First-principles data

(101) surface of α-cristobalite SiO2 with 4.9 Q³ silanols/nm², band of the O-H stretch of weakly hydrogen-bonded OH bonded to Si (2 modes per cell) at the reacting site before the step O-H* + Mo(NtBu)2(NMe2)2 → O-Mo(NtBu)2(NMe2)* + HNMe2, computational cell 1.6 nm² in area by r2SCAN+rVV10 => average length of the bonds undergoing the stretching vibration 0.968 Å, bond-parallel Cartesian force constant k_∥ between the two bonded atoms 47.1 eV/Å², H···O H-bond distance 2.30 Å
β-Si3N4(0001) with 6.0 NH2 and 6.0 NH per nm², band of the Si-N stretch of NH2 bonded to Hf and Si (mixed with the motion of the slab's own bonds; one mode per cell) at the reacting site after the step N-H* + Hf(NMe2)4 → N-Hf(NMe2)3* + HNMe2, 1.5 nm² cell by r2SCAN+rVV10 (remark: the product may have lower forms) => average length of the bonds undergoing the stretching vibration 1.760 Å, bond-parallel Cartesian force constant k_∥ between the two bonded atoms 16.8 eV/Å², relative contribution of the named vibration to the band 67 %
otherwise H-covered Si(110), band of the Si-H stretch of SiH bonded to Ge and two Si (one mode per cell) at the reacting site before the step SiH2Cl2(g) → SiHCl2* + H* (at two bonded surface atoms (bare Ge and bare Ge)), 1.3 nm² cell by rev-vdW-DF2 => average length of the bonds undergoing the stretching vibration 1.511 Å
amorphous Al2O3 surface model (OH coverage = 7.2 nm⁻²), band of the O-H stretch of OH bonded to two Al (the 3rd highest in wavenumber of 3 such; one mode per cell), computational cell 1.1 nm² in area by PBEsol (remark: one small patch, and a learned potential made the glass) => average length of the bonds undergoing the stretching vibration 0.995 Å